G0W0@r2SCAN (with r2SCAN's spin-orbit coupling added) predicts that Cd2TeSe (space group Pmc21) has a minimum vertical band gap from one-shot GW with spin-orbit coupling of 1.49 eV and a calculated energy of the minimum direct gap above Eg in G₀W₀ with SO coupling of 0.00 eV.

DFT (r2SCAN) predicts that the zinc indium hafnium nitride ZnInHfN3 (space group Pm) (remark: the magnetic order is undecided) has a net magnetic moment μ of 0.01 μB/atom.